crystal; functional; work function [eV]
(211) L12 ScIr3 surface; r²SCAN; 4.37